First-principles data

crystal  case  functional  remark  bond length O-Ir [Å]  bond length O-Ti (to the adsorbate) [Å]
Ir(111), with a quarter layer of O in fcc hollows (2×2)  surface O atom (bonded to Ir, and to Ti of the adsorbate; 0.8 Å above the adsorbate-free surface's top heavy atom) beside reacted TiI4 (split into I3Ti (on Ir and O) and I (on Ir)), coverage 0.98 per nm²  r²SCAN+rVV10  other products may be lower  2.08  1.71